Ca3Ga8 (Immm), -1% equibiaxial strain in (001) by DFT (r2SCAN) => average volume per atom 20.9 A^3/atom